compound  space group  system  theory  remark  theoretical Eg^G₀W₀ [eV]  expt.
TiBaN₂  P4/nmm, No. 129  -  G₀W₀@r2SCAN  -  1.87  -
ordered SiTe₀.₂₅S₀.₇₅  Pmn2₁, No. 31  -  G₀W₀@r2SCAN  -  0.42  -
wurtzite beryllia  -  -  G₀W₀@r2SCAN  -  11.23  band gap = 10.6 eV
BiSb₃S₆  R3m, No. 160  -  G₀W₀@r2SCAN  -  0.87  -
schiavinatoite (NbBO₄)  -  -  G₀W₀@r2SCAN  -  4.41  -
Ba3Ho4O9  R32  -  G₀W₀@r2SCAN  4f levels left out  5.23  -
TbSO₃Cl  Pnma, No. 62  -  G₀W₀@r2SCAN  4f levels left out  7.94  -
LaZrTa3O11  C2  -  G₀W₀@r2SCAN  -  5.40  -
Bi₂GeO₅  Cmc2₁, No. 36  -  G₀W₀@r2SCAN  -  4.14  Bi2GeO5 (orthorhombic, Cmc21): optical gap = 3.35 eV (powder, nanostructure, from absorption edge near 370 nm, nanosheet microflowers, UV-vis diffuse reflectance)
Li₂C₂H₂N₁₀·3H₂O  P1̄, No. 2  -  G₀W₀@r2SCAN  -  7.08  -
SrSn2O3  Pcca  -  G₀W₀@r2SCAN  -  3.74  -
ScY₅N₆  C2/m, No. 12  atoms: as cut  G₀W₀@r2SCAN  -  1.12  -